1. otherwise H-covered GaN(0001), reaction NH3(g) + CH3* → NH2* + CH4(g) (exchange with a surface group; the molecule's H atom bonds to the surface group's C atom, and the rest of the molecule stays on the surface) at a surface Al atom next to Ga, H on three top atoms in four, a neighbouring Ga bears H, 1.05 nm² cell: transition-state theory on RPBE//r2SCAN+rVV10 (remark: not checked against measurements) log10(rate/s⁻¹) per free site from the gas at 1 Torr, 700 °C 1.6, log10(rate/s⁻¹) per free site from the gas at 1 Torr, 900 °C 1.7, log10(rate/s⁻¹) per free site from the gas at 1 Torr, 1100 °C 1.8, lg(k/s⁻¹), adsorbed state → TS, at 700 °C 7.2, lg(k/s⁻¹), adsorbed state → TS, at 900 °C 8.2, lg(k/s⁻¹), adsorbed state → TS, at 1100 °C 8.9
2. SrTiO₃(001) (tetragonal phase, SrO termination, no adsorbates), etch step CF3I(g) → CF3 (on 1 O and 2 Sr) + I (on 2 Sr), with the surface's Ti-O, Sr-O and Sr-O parted (CF3I breaking its C-I bond), 1.21 nm² cell: transition-state theory on RPBE//r2SCAN+rVV10 (remark: not checked against measurements) log10(rate/s⁻¹) per free site, from the gas at 1 Torr and 250 °C -12.3, log10(rate/s⁻¹) per free site, from the gas at 1 Torr and 600 °C -6.5, log10 of the rate coefficient in s⁻¹ for crossing the activation barrier from the adsorbed state, 25 °C -19.5, log10 of the rate coefficient in s⁻¹ for crossing the activation barrier from the adsorbed state, 250 °C -5.6, log10 of the rate coefficient in s⁻¹ for crossing the activation barrier from the adsorbed state, 600 °C 1.8
3. GaN(0001) with co-adsorbed H on surrounding sites, reaction NH3(g) + C2H5* → NH2* + C2H6(g) (exchange with a surface group; the molecule's H atom bonds to the surface group's C atom, and the rest of the molecule stays on the surface) at a surface Ga atom, H on three top atoms in four, a neighbouring Ga bears H, 1.05 nm² cell: transition-state theory on HSE06-D3(BJ)//r2SCAN+rVV10 (remark: not checked against measurements; the barrier may be largely the molecule's release from another site) log10(rate/s⁻¹) per free site from the gas at 1 Torr, 700 °C 3.8, log10(rate/s⁻¹) per free site from the gas at 1 Torr, 900 °C 3.6, log10(rate/s⁻¹) per free site from the gas at 1 Torr, 1100 °C 3.5, lg(k/s⁻¹), adsorbed state → TS, at 700 °C 4.9, lg(k/s⁻¹), adsorbed state → TS, at 900 °C 6.2, lg(k/s⁻¹), adsorbed state → TS, at 1100 °C 7.2
4. Si(111):H (1 H per top Si), etch step (*Si)3Si(CH3) + HCl(g) → (*Si)2SiCl(CH3) + *SiH (HCl breaking the Si-Si back bond), 1.15 nm² cell: transition-state theory on HSE06-D3(BJ)//r2SCAN+rVV10 with a ωB97M-V cluster correction (remark: r2SCAN+rVV10 missed its lab check on barriers; a lower path may exist) log10(r/s⁻¹) for barrier crossing per vacant site from the gas at 1 Torr and 25 °C -28.0, log10(r/s⁻¹) for barrier crossing per vacant site from the gas at 1 Torr and 250 °C -14.7, log10(r/s⁻¹) for barrier crossing per vacant site from the gas at 1 Torr and 600 °C -7.5, log₁₀[k(25 °C)/s⁻¹] for reaction from the adsorbed complex -21.3
5. amorphous SiO₂ (4.1 F nm⁻²), ligand transfer F* + SiCl3(CH3) → Cl* + SiFCl2(CH3), which hands Cl to a top Si atom (originally bonded to 3 O and 1 F), 1.45 nm² cell: transition-state theory on r2SCAN+rVV10 (remark: this method missed its lab check on barriers; one patch of a glass that a learned potential made; the surface is metastable, as it has a lower form) log10(rate/s⁻¹) per free site, from the gas at 1 Torr and 150 °C -17.7, log10(rate/s⁻¹) per free site, from the gas at 1 Torr and 250 °C -14.2, log10(rate/s⁻¹) per free site, from the gas at 1 Torr and 350 °C -11.8, log10 of the rate coefficient in s⁻¹ for crossing the activation barrier from the adsorbed state, 150 °C -11.5, log10 of the rate coefficient in s⁻¹ for crossing the activation barrier from the adsorbed state, 250 °C -7.1, log10 of the rate coefficient in s⁻¹ for crossing the activation barrier from the adsorbed state, 350 °C -4.1
6. bare GaAs (110) slab subjected to +1.5% in-plane strain, reaction PH3(g) → PH2* + H* (dissociative adsorption; PH2 goes to the Ga atom and H to the As atom) at two bonded surface atoms (bare Ga and bare As), 1.39 nm² cell: transition-state theory on r2SCAN+rVV10 (remark: this method missed its lab check on barriers) log10(rate/s⁻¹) per free site from the gas at 1 Torr, 400 °C -1.4, log10(rate/s⁻¹) per free site from the gas at 1 Torr, 550 °C -0.6, log10(rate/s⁻¹) per free site from the gas at 1 Torr, 700 °C -0.1, lg(k/s⁻¹), adsorbed state → TS, at 400 °C 3.1, lg(k/s⁻¹), adsorbed state → TS, at 550 °C 4.8, lg(k/s⁻¹), adsorbed state → TS, at 700 °C 6.0
7. 2×1-reconstructed clean Ge(001), reaction B2H6(g) → BH3* + BH3* (dissociative adsorption; the two halves go to neighbouring atoms of two dimers in one row) at whichever two nearby dimer atoms give the lowest path (bare Ge and bare Ge), 2.56 nm² cell: transition-state theory on rev-vdW-DF2//r2SCAN+rVV10 (remark: r2SCAN+rVV10 missed its lab check on barriers) log10(rate/s⁻¹) per free site from the gas at 1 Torr, 300 °C -1.7, log10(rate/s⁻¹) per free site from the gas at 1 Torr, 400 °C -1.0, log10(rate/s⁻¹) per free site from the gas at 1 Torr, 500 °C -0.4, log10 k (s⁻¹) for barrier crossing starting from an intermediate, 300 °C 5.8, log10 k (s⁻¹) for barrier crossing starting from an intermediate, 400 °C 7.1, log10 k (s⁻¹) for barrier crossing starting from an intermediate, 500 °C 8.0
8. Al₂O₃(0001) (α phase, bare surface), etch step CF4(g) → CF2 (on 1 O) + 2 F (each on 1 Al), with the surface's O-Al formed, and O-Al parted (CF4 breaking its C-F bond), 1.37 nm² cell: transition-state theory on r2SCAN+rVV10 (remark: not checked against measurements) log10(rate/s⁻¹) per free site, from the gas at 1 Torr and 25 °C -19.8, log10(rate/s⁻¹) per free site, from the gas at 1 Torr and 250 °C -10.4, log10(rate/s⁻¹) per free site, from the gas at 1 Torr and 600 °C -5.2, log10 of the rate coefficient in s⁻¹ for crossing the activation barrier from the adsorbed state, 25 °C -16.1, log10 of the rate coefficient in s⁻¹ for crossing the activation barrier from the adsorbed state, 250 °C -3.9, log10 of the rate coefficient in s⁻¹ for crossing the activation barrier from the adsorbed state, 600 °C 2.7
9. β-Si₃N₄(0001) functionalized with 6.0 NH₂ and 6.0 NH per square nanometer, reaction N-Si(SiCl3)(NH2)2* + NH3 → N-Si(NH2)3* + SiHCl3 (co-reactant's ligand exchange; following N-H* + Si2Cl6 → N-Si(SiCl3)Cl2* + HCl and then N-Si(SiCl3)Cl2* + NH3 → N-Si(SiCl3)Cl(NH2)* + HCl and then N-Si(SiCl3)Cl(NH2)* + NH3 → N-Si(SiCl3)(NH2)2* + HCl; the grafted Si is bonded to one NH of the surface; SiCl3 = trichlorosilyl), 1.50 nm² cell: transition-state theory on HSE06-D3(BJ)//r2SCAN+rVV10 with a CCSD(T) cluster correction (remark: r2SCAN+rVV10 missed its lab check on barriers) log10(r/s⁻¹) per free site from the gas at 1 Torr and 100 °C -5.4, log10(r/s⁻¹) per free site from the gas at 1 Torr and 200 °C -4.0, log10(r/s⁻¹) per free site from the gas at 1 Torr and 300 °C -3.1, log10(r/s⁻¹) per free site from the gas at 1 Torr and 400 °C -2.4, log10(k_f/s⁻¹) at 100 °C starting from the adsorbed pre-reaction complex -0.1, log10(k_f/s⁻¹) at 200 °C starting from the adsorbed pre-reaction complex 2.2
10. bare GaP(110), reaction As(CH3)3(g) → As(CH3)2* + CH3* (dissociative adsorption; As(CH3)2 goes to the P atom and CH3 to the Ga atom) at two bonded surface atoms (bare Ga and bare P), 1.25 nm² cell: transition-state theory on r2SCAN+rVV10 (remark: this method missed its lab check on barriers; a higher saddle may lie on the way) log10(r/s⁻¹) per free site from the gas at 1 Torr and 400 °C -8.3, log10(r/s⁻¹) per free site from the gas at 1 Torr and 550 °C -6.5, log10(r/s⁻¹) per free site from the gas at 1 Torr and 700 °C -5.1, log10(k_f/s⁻¹) at 400 °C starting from the adsorbed pre-reaction complex -5.6, log10(k_f/s⁻¹) at 550 °C starting from the adsorbed pre-reaction complex -2.2, log10(k_f/s⁻¹) at 700 °C starting from the adsorbed pre-reaction complex 0.2
11. (0001) LaF₃ surface, ligand transfer F* + SiI4 → I* + SiFI3, which hands I to a top La atom (originally bonded to 9 F), 1.33 nm² cell: transition-state theory on rev-vdW-DF2//r2SCAN+rVV10 (remark: r2SCAN+rVV10 missed its lab check on barriers; other bonds change too) log10(rate/s⁻¹) per free site, from the gas at 1 Torr and 150 °C 0.5, log10(rate/s⁻¹) per free site, from the gas at 1 Torr and 250 °C 0.4, log10(rate/s⁻¹) per free site, from the gas at 1 Torr and 350 °C 0.4, log10 of the rate coefficient in s⁻¹ for crossing the activation barrier from the adsorbed state, 150 °C 6.6, log10 of the rate coefficient in s⁻¹ for crossing the activation barrier from the adsorbed state, 250 °C 7.7, log10 of the rate coefficient in s⁻¹ for crossing the activation barrier from the adsorbed state, 350 °C 8.5
12. monoclinic HfO₂(1̄11) hydroxylated to 2.3 terminal OH/nm² and 2.3 bridging OH/nm², reaction O-H* + SiH3Cl → O-SiH3* + HCl (first ligand exchange), 1.31 nm² cell: transition-state theory on r2SCAN+rVV10 (remark: this method missed its lab check on barriers; a higher saddle may lie on the way; a lower path may exist; other bonds change too) log10(r/s⁻¹) per free site from the gas at 1 Torr and 300 °C 1.1, log10(r/s⁻¹) per free site from the gas at 1 Torr and 400 °C 1.3, log10(k_f/s⁻¹) at 100 °C starting from the adsorbed pre-reaction complex -5.6, log10(k_f/s⁻¹) at 200 °C starting from the adsorbed pre-reaction complex -1.3, log10(k_f/s⁻¹) at 300 °C starting from the adsorbed pre-reaction complex 1.5, log10(k_f/s⁻¹) at 400 °C starting from the adsorbed pre-reaction complex 3.5
13. hydroxylated rutile SnO2(110), with 4.7 terminal OH and 4.7 bridging OH per nm², reaction OH* + H2S → SH* + H2O (surface group's replacement), 1.29 nm² cell: transition-state theory on r2SCAN+rVV10 (remark: not checked against measurements; sensitive to the slab's thickness) log10(rate/s⁻¹) per free site from the gas at 1 Torr, 100 °C -9.9, log10(rate/s⁻¹) per free site from the gas at 1 Torr, 200 °C -7.4, log10(rate/s⁻¹) per free site from the gas at 1 Torr, 300 °C -5.8, log10(rate/s⁻¹) per free site from the gas at 1 Torr, 400 °C -4.6, lg(k/s⁻¹), adsorbed state → TS, at 100 °C -4.1, lg(k/s⁻¹), adsorbed state → TS, at 200 °C -0.8
14. clean (110) facet of GaSb, etch step NF3(g) → F (on 1 Ga) + NF2 (on 1 Sb) (NF3 breaking its N-F bond), 1.58 nm² cell: transition-state theory on RPBE//r2SCAN+rVV10 (remark: not checked against measurements) log10(r/s⁻¹) for barrier crossing per vacant site from the gas at 1 Torr and 25 °C -3.8, log10(r/s⁻¹) for barrier crossing per vacant site from the gas at 1 Torr and 250 °C -1.0, log10(r/s⁻¹) for barrier crossing per vacant site from the gas at 1 Torr and 600 °C 0.7
15. H-terminated 4H-SiC(0001̄) (one H per surface C atom), etch step (*Si)3CH + H(g) → (*Si)2CH2 + *Si• (H• breaking the C-Si back bond, from the C side), 0.98 nm² cell: transition-state theory on HSE06-D3(BJ)//r2SCAN+rVV10 with a CCSD(T) cluster correction (remark: this method missed its lab check on barriers; a lower path may exist; on the hexagonally stacked one of this polytype's two terraces; semilocal DFT tends to lower or remove radicals' barriers) log10(r/s⁻¹) for barrier crossing per vacant site from the gas at 1 Torr and 25 °C -18.5, log10(r/s⁻¹) for barrier crossing per vacant site from the gas at 1 Torr and 250 °C -8.3, log10(r/s⁻¹) for barrier crossing per vacant site from the gas at 1 Torr and 600 °C -2.9
16. clean bixbyite In₂O₃(111) surface, etch step *In + *OH + HF(g) → *In-F + H2O(g) (HF turning OH into H2O; once the site has reacted with 1 HF), 1.78 nm² cell: transition-state theory on rev-vdW-DF2//r2SCAN+rVV10 (remark: not checked against measurements; the barrier may be largely the molecule's release from another site) log10(r/s⁻¹) for barrier crossing per vacant site from the gas at 1 Torr and 250 °C 2.4, log10(r/s⁻¹) for barrier crossing per vacant site from the gas at 1 Torr and 600 °C 3.1, log₁₀[k(25 °C)/s⁻¹] for reaction from the adsorbed complex -5.3, log₁₀[k(250 °C)/s⁻¹] for reaction from the adsorbed complex 3.1, log₁₀[k(600 °C)/s⁻¹] for reaction from the adsorbed complex 7.7
17. Si₀.₅Ge₀.₅(100)-2×1 with one F saturating the dangling bond of each dimer atom, etch step F2(g) → F (on a further Ge and a further Si) + F (on the site's neighbour Si), with the surface's Ge-Si parted (the first reaction of F2 near the Ge-Si dimer bond of (*Ge)(*Si)(*SiF)GeF), at a site with one Ge that starts bonded to F at 1.75, Si at 2.40, Si at 2.47 and Ge at 2.44 Å, 1.22 nm² cell: transition-state theory on r2SCAN+rVV10 (remark: this method missed its lab check on barriers; another bond may react more easily; one random arrangement of the alloy; the saddle may be that of another motion) log10(r/s⁻¹) for barrier crossing per vacant site from the gas at 1 Torr and 250 °C 4.9, log10(r/s⁻¹) for barrier crossing per vacant site from the gas at 1 Torr and 600 °C 4.5
18. clean InSb (110), reaction Sb(CH3)3(g) → Sb(CH3)2* + CH3* (dissociative adsorption; Sb(CH3)2 goes to the Sb atom and CH3 to the In atom) at two bonded surface atoms (bare In and bare Sb), 1.80 nm² cell: transition-state theory on rev-vdW-DF2//r2SCAN+rVV10 (remark: r2SCAN+rVV10 missed its lab check on barriers) log10(rate/s⁻¹) per free site from the gas at 1 Torr, 300 °C -7.4, log10(rate/s⁻¹) per free site from the gas at 1 Torr, 400 °C -6.2, log10(rate/s⁻¹) per free site from the gas at 1 Torr, 500 °C -5.3, lg(k/s⁻¹), adsorbed state → TS, at 300 °C -1.7, lg(k/s⁻¹), adsorbed state → TS, at 400 °C 0.4, lg(k/s⁻¹), adsorbed state → TS, at 500 °C 1.9
19. bare InAs(001)-β2(2×4), reaction HCl(g) → Cl* + H* (dissociative adsorption) at the two atoms of one dimer (bare As and bare As), the dimer is a top one, 2.96 nm² cell: transition-state theory on HSE06-D3(BJ)//r2SCAN+rVV10 (remark: r2SCAN+rVV10 missed its lab check on barriers) log10(rate/s⁻¹) per free site from the gas at 1 Torr, 400 °C -2.3, log10(rate/s⁻¹) per free site from the gas at 1 Torr, 550 °C -1.2, log10(rate/s⁻¹) per free site from the gas at 1 Torr, 700 °C -0.5, lg(k/s⁻¹), adsorbed state → TS, at 400 °C 4.2, lg(k/s⁻¹), adsorbed state → TS, at 550 °C 5.6, lg(k/s⁻¹), adsorbed state → TS, at 700 °C 6.6